Task: estimate the r2SCAN result for a substitutional Bi impurity at the Si site in alpha-quartz SiO2 (#154) (charge +1, atom: Si with 4 O at 1.60 to 1.67 Å, 3.3 Å from the defect).
Answer: Bader charge of Si (ground state) 3.22 e and change in the Bader charge of Si (from the perfect crystal) -0.01 e